formula & symmetry & case & method & remark & result \\
\hline
m-hafnium dioxide & - & La–Nb defect pair (La_Hf–Nb_Hf), charge +2, spin 1, about C1 symmetry, nucleus: O with 3 Hf at 2.13 to 2.29 Å and 1 O at 2.36 Å, with the most spin & r2SCAN on HSE06 geometries & in a test radical the isotropic part was over 25% off the all-electron value & isotropic ¹⁷O hyperfine coupling a -40.8 MHz; axial ¹⁷O hyperfine coupling b (A∥ = a + 2b) -51.5 MHz \\
elementary step *HCOOH → *CHOH + *O on Rh(111) in the presence of 1.9 adsorbed MeCp per nm² & - & surface cell area 1.57 nm² & r2SCAN+rVV10//rev-vdW-DF2 & the same calculation in rev-vdW-DF2 missed its lab check on clean surfaces' barriers; the slab's lower magnetic state isn't used; the clean surface's cell may differ in width & energy of the transition state less that on the clean surface, both relative to the gas 0.03 eV \\
amorphous SiO2 of low density & - & reaction Si-O + H2 → Si-H + H-O of one molecule with one Si-O bond, mean over 3 typical bonds & rev-vdW-DF2 on r2SCAN+rVV10 geometries & the same calculation in r2SCAN+rVV10 missed its lab check on reaction energies; the glass is a bond-switching model; at some sites the attacked bond doesn't fully break & reaction energy (from the free gas and the empty glass, negative if favourable) 1.65 eV \\
transition state in the aqueous oxidation of the Ge-H bond of GeH(SiH3)2-H (a cluster model of SiGe) by H2O2 with HCl & - & 3 further explicit waters, etchant at 1 mol/L, its parts already together, one-step oxidation; at this point: Ge-O forms, H-O forms, Ge-H breaks and O-O breaks & ωB97M-V/SMD//B3LYP-D4 & - & Ge-H Wiberg bond order (bond to the leaving group) 0.70; intrinsic atomic orbital charge on the central Ge 0.11 e; intrinsic atomic orbital charge on the leaving H 0.00 e; Ge-O Wiberg bond order (forming bond) 0.11 \\
Al & Fm-3m & randomly placed Ta atoms on Al sites, 2.9 per 100 lattice sites & r2SCAN on PBEsol geometries & - & density of states at the Fermi level 0.38 states/(eV atom) \\
reaction Mo((CH3)3CN)2Cl2* → Mo((CH3)3CN)Cl2* + (CH3)3CN* on Mo(110) precovered with 3.4 C2H5 per nm² & - & surface cell area 1.75 nm² & optB88-vdW//rev-vdW-DF2 & the same calculation in rev-vdW-DF2 missed its lab check on clean surfaces' barriers & energy of the transition state relative to the gas-phase reactant -3.47 eV; energy of the transition state less that on the clean surface, both relative to the gas 1.62 eV \\
β-gallia & - & Ca–Ti defect pair (Ca_Ga–Ti_Ga), charge 0, on the Ga site with 6 O at 1.94 to 2.07 Å, atom: O with 1 Ti at 1.81 Å, 1 Ga at 1.85 Å and 1 Ca at 2.26 Å, 1.8 Å from the defect & r2SCAN ΔSCF & such values missed their lab check & core-level O 1s binding-energy shift (relative to the same site in the perfect crystal) 0.06 eV; core-level O 1s binding-energy shift (relative to the mean over O's sites in the perfect crystal) -0.16 eV; initial-state part of the O 1s shift (relative to the same site in the perfect crystal) 0.32 eV; final-state (screening) part of the O 1s shift (relative to the same site in the perfect crystal) -0.26 eV \\
borosilicate glass with four B to 15 Si (modelled as Si30B8O72) & - & one HF molecule, at one cell's lowest site, centred 2.64 Å from the nearest atom of the undisturbed glass, closest contact H to O 1.69 Å, at rest & r2SCAN+rVV10 & the glass is a bond-switching model & harmonic wavenumber of the guest with the glass held still (highest mode) 3550 cm-1; harmonic wavenumber of the guest with the glass held still (2nd highest mode) 760 cm-1; harmonic wavenumber of the guest with the glass held still (3rd highest mode) 640 cm-1; harmonic wavenumber of the guest with the glass held still (4th highest mode) 190 cm-1; harmonic wavenumber of the guest with the glass held still (5th highest mode) 90 cm-1; harmonic wavenumber of the guest with the glass held still (6th highest mode) 70 cm-1 \\
polar orthorhombic Hf0.5Zr0.5O2 (space group Pca2_1) with 3.12% of the cations replaced by Al and 1.56% of the anions replaced by H & - & fully relaxed, one Zr16Hf15AlO63H SQS, uniform switching through the tetragonal P4_2/nmc structure & r2SCAN+rVV10 & not checked against measurements & switching barrier 52.6 meV per formula unit; energy of the reversed state relative to the start, with the dopants left in place 15.2 meV per formula unit; spontaneous polarization (half the charge switched along c) 51.7 μC/cm² \\
Ta(CH3)2(NH2)Cl2 adsorbed on N-terminated ε-TaN(10-11) & - & - & rev-vdW-DF2 & a bond is so stretched that an adsorbate may be little more than its pieces; some starts fell apart, so it may be short-lived & shortest bond from adsorbate Ta to surface N 2.01 Å \\
InSb (F-43m) at a substitutional N doping level of 9.0×10²⁰ cm⁻³ (Sb-site dopant fraction x = 6.25%) & - & neutral dopants in a periodic supercell, undoped r2SCAN+rVV10 lattice parameters & DFT (r2SCAN) & not checked against measurements & mean linear lattice strain if the cell were freed -1.493 %; linear lattice strain per dopant density -16.56 Å³; theoretical change in the band gap from the dopants' lattice strain alone 0.273 eV \\
zincblende GeSi & F-43m, no. 216 & Sr on the Si site, ordered structure, neutral defect, Sr relaxed off-site, resembling an interstitial–vacancy pair & r2SCAN + T-matrix and Boltzmann transport & this method missed its lab check; rough, as it's largely extrapolated to long waves; rough, as its electronic state depends on the k-points; the real, disordered material conducts heat much less well; rough, as an atom is too loosely held to be harmonic; sensitive to a small gap between the defect's levels & lattice thermal conductivity at 300 K (1e21 defects/cm³) 8.21 W/(m K) \\
vapor-phase conversion of ReF6 and SiH2Cl2 into ReHF5 and SiHCl2F by exchange of ligands & - & - & ωB97X-D3(BJ) & - & activation entropy at 298 K and 1 bar (from separated reactants, doublet path) -165.9 J/(mol K); zero-point contribution to the activation enthalpy (from separated reactants, doublet path) 8.4 kJ/mol \\
4H-carborundum & - & As–H defect pair (As_Si–H_i), quasi-cubic (k) Si site, total magnetic moment 1 μB for q = +1 and 0 μB for q = 0, metastable configuration for q = 0 & DFT (r2SCAN) & one charge is never the lowest (negative U); such values missed their lab check & emission width at 0 K (electron capture at charge +1) 0.42 eV \\
In dangling bond on an In atom backed by two As and two O, near the interface of Al2O3 with In-terminated InAs(001) & - & 1.0 Å into the InAs from interface 1, the upper cation-terminated (001) face of InAs against Al2O3, total charge 0, reaction: In-H → bare In + H in a nearby bond & r2SCAN + harmonic transition-state theory & one path at one site in one model; the bonds that change differ from those named; HSE06 and r2SCAN have different tops; a lower spin state wasn't relaxed; only H's modes are counted; no tunnelling; not checked against measurements & kinetic isotope effect on the forward rate, hydrogen over deuterium (at 125 °C) 2.3; kinetic isotope effect on the forward rate, hydrogen over deuterium (at 400 °C) 1.7; kinetic isotope effect on the reverse rate, hydrogen over deuterium (at 125 °C) 2.4; kinetic isotope effect on the reverse rate, hydrogen over deuterium (at 400 °C) 1.8 \\
In-Ga-Zn oxide (amorphous, 1:3:2 metal atomic ratio) & - & O atom (neighbours Ga at 1.86 Å (which has 4 O), Zn at 2.03 Å (4 O), Zn at 2.11 Å (4 O), In at 2.27 Å (6 O)), non-defective cell, melt-quench realization 8 & r2SCAN ΔSCF & not checked against measurements; a learned potential made the glass & core-level O 1s binding-energy shift (relative to its element's mean in the defect-free film) 0.15 eV \\
gaseous C6H5F & - & name: fluorobenzene & G0W0@ωB97X-D3(BJ)//ωB97X-D3(BJ) & not checked against measurements & binding energy of occupied level 13 (counted from the highest, with levels of like energy grouped) 20.2 eV; binding energy of occupied level 14 (counted from the highest, with levels of like energy grouped) 20.5 eV; binding energy of occupied level 15 (counted from the highest, with levels of like energy grouped) 23.9 eV; binding energy of occupied level 16 (counted from the highest, with levels of like energy grouped) 24.0 eV; binding energy of occupied level 17 (counted from the highest, with levels of like energy grouped) 27.0 eV; binding energy of occupied level 18 (counted from the highest, with levels of like energy grouped) 37.8 eV \\
SiO2 on Si(001) & - & Si dangling bond (backed by three Si, a centre of the Pb family) near the interface, 0.9 Å into the Si from interface 1, total charge 0, reaction: Si-H + H2O → Si-OH + H2 & HSE06 + transition-state theory with a kT/h prefactor & one path at one site in one model; the reactants have a lower arrangement; not checked against measurements & log10 of the zero-point-corrected forward rate per second (at 125 °C) -2.3; log10 of the zero-point-corrected forward rate per second (at 400 °C) 4.2 \\
amorphous In-Ga-Zn oxide (In:Ga:Zn = 3:2:1) & - & In atom (bonded to 5 O; to 6 O without the defect; 2.83 Å from the defect) at an O vacancy holding two H (charge +2; as one H on metal and a hydroxyl; the missing O was bonded to 2 In, 1 Ga and 1 Zn; nearest metals Zn at 1.8 Å, Ga at 1.9 Å, In at 2.8 Å, In at 2.8 Å and In at 3.2 Å) & LAK on r2SCAN geometries & such values missed their lab check, which had only other elements; a learned potential made the glass & quadrupole coupling C_Q of ¹¹⁵In 294 MHz \\
RuTi & Pm-3m & Mn on Ti's site, rich limits set by the pure elements or spontaneous vacancies, ignoring other compounds & optB86b-vdW on r2SCAN geometries & not checked against measurements; may not be converged with the cell's size & solution energy (Ru-rich, Mn from bulk Mn) 0.04 eV; solution energy (Ti-rich, Mn from bulk Mn) 1.57 eV \\
alpha-aluminium oxide & - & Ta on the Al site, total spin moment of 1 μB in the +1 charge state and 2 μB in the 0 charge state & hybrid DFT (HSE06) & - & transition level above valence band (+1/0) 5.53 eV; transition level below conduction band (+1/0) 2.59 eV \\
a-InGaZnO4 at a low density of 5.24 g/cm³ & - & O atom (bonded to 1 In, 1 Ga and 1 Zn; 3.87 Å from the defect) at interstitial H (charge -1; as a hydroxyl; nearest metals Zn at 2.5 Å, Zn at 2.6 Å, In at 2.8 Å, Ga at 2.9 Å and Zn at 3.1 Å) & LAK on r2SCAN geometries & such values missed their lab check; a learned potential made the glass; the structure isn't a minimum in HSE06; metals trap two of the electrons, and in HSE06 such forms are almost never as stable as charge +1 & quadrupole coupling C_Q of ¹⁷O 3.54 MHz \\
O vacancy near where Al2O3 meets the cation-terminated (001) face of In0.5Ga0.5As & - & 2.0 Å into the amorphous Al2O3 from interface 1, the upper cation-terminated (001) face of In0.5Ga0.5As against Al2O3, total charge 0, reaction: the O vacancy + H2 → 2 H on its cations & HISS & one path at one site in one model; not checked against measurements & forward barrier 0.70 eV; reverse barrier 2.08 eV; reaction energy (final less initial state) -1.38 eV \\
bare anatase-phase TiO2 (101) substrate & - & O atom (bonded to H and C; donating an H bond to O) of intact adsorbed EtCOOH, adsorbed at a surface density of 0.86 × 10¹⁴ per cm² & r2SCAN+rVV10 & - & bond length O-H 1.01 Å; bond length O-C 1.30 Å; hydrogen-bond length from H to its acceptor (donated to O) 1.58 Å; height above the adsorbate-free surface's top heavy atom 2.0 Å \\
trimolybdenum silicide (Mo3Si) & Pm-3n, no. 223 & migration of the Pt interstitial & optB86b-vdW on r2SCAN geometries & not checked against measurements; a lower, disordered structure isn't counted & migration barrier (in all three dimensions) 1.38 eV; solution energy at the highest saddle (against bulk Pt) 6.88 eV \\
reaction SiH2Br2* → SiHBr2* + H* on Si-terminated ZrSi2(021) (axes c < a < b) & - & - & optB88-vdW//rev-vdW-DF2 & not checked against measurements & reaction energy (each species adsorbed separately) -1.18 eV \\
carbon (C) & Fd-3m, no. 227 & Be–O defect pair (Be_C–O_C), charge +1, spin 1/2, about Cs symmetry, nucleus: C with 4 C at 1.50 to 1.55 Å, 1.5 Å from the atom with the most spin & r2SCAN on HSE06 geometries & in a test radical the isotropic part was over 25% off the all-electron value & isotropic ¹³C hyperfine coupling a -8.79 MHz; axial ¹³C hyperfine coupling b (A∥ = a + 2b) 2.08 MHz \\
zirconium monocarbide (ZrC) & Fm-3m, no. 225 & under uniaxial tension along [110], all other stress components relaxed & RPBE & past the first instability in r2SCAN & true tensile stress (at 15% tensile strain) 38.7 GPa; true tensile stress (at 17.5% tensile strain) 42.0 GPa; true tensile stress (at 20% tensile strain) 44.6 GPa; true tensile stress (at 22.5% tensile strain) 46.5 GPa; true tensile stress (at 25% tensile strain) 47.7 GPa; true tensile stress (at 27.5% tensile strain) 48.3 GPa \\
In-Ga-Zn oxide (amorphous, 1:4:1 metal atomic ratio) & - & O atom (neighbours Ga at 1.93 Å (which has 4 O), Zn at 1.97 Å (4 O), In at 2.24 Å (5 O), In at 2.25 Å (4 O); 2.79 Å from the defect) at an O vacancy (charge 0; the missing O was bonded to 1 In and 2 Ga; nearest metals In at 1.1 Å, Ga at 1.5 Å, Ga at 3.2 Å, Ga at 3.3 Å and Ga at 3.4 Å), broadened by 1 eV, energy scale aligned to the experimental peak of ZnO & LAK with a full core hole on r2SCAN geometries & not checked against measurements; a learned potential made the glass; includes a lasting rearrangement of the glass & peak cross-section of the O K-edge absorption (1st of 4 peaks) 0.91 Mb; peak cross-section of the O K-edge absorption (2nd of 4 peaks) 0.76 Mb; peak cross-section of the O K-edge absorption (3rd of 4 peaks) 0.99 Mb; peak cross-section of the O K-edge absorption (4th of 4 peaks) 0.51 Mb \\
vanadium disilicide (VSi2) & P6_222, no. 180 & one Br atom captured by the V monovacancy & r2SCAN+rVV10 on rescaled r2SCAN geometries & not checked against measurements; the lowest interstitial has a host atom off its site, which may take a high barrier to reach; in the undisturbed crystal it would dissolve less, bind to vacancies much more strongly and perhaps move faster & log10 of the vacancies per host atom needed to trap half of the Br (100 °C) -55.2; log10 of the vacancies per host atom needed to trap half of the Br (400 °C) -30.8; log10 of the vacancies per host atom needed to trap half of the Br (800 °C) -19.5 \\
the reaction SiH3OC(CH3)(CHC(CH3)(O))* → acac* + SiH3* on Pt(111) & - & acac: acetylacetonate & rev-vdW-DF2 & not checked against measurements; a lower, chelated state may have been missed & reaction energy (each species adsorbed separately) -0.37 eV \\
tetragonal SrTiO3 & I4/mcm & Tc on Ti's site, charge +1, spin 1, about C1 symmetry, nucleus: O with 1 Tc at 1.97 Å, 1 Ti at 1.99 Å and 2 Sr at 2.69 to 2.70 Å, 1.97 Å from the atom with the most spin & PBEsol on HSE06 geometries & some of the distortion may be the host's own & isotropic ¹⁷O hyperfine coupling a 0.47 MHz; axial ¹⁷O hyperfine coupling b (A∥ = a + 2b) 3.98 MHz; quadrupole coupling eQVzz/h of ¹⁷O -2.89 MHz; net spin on the atom (in its Voronoi cell) 0.114 electrons \\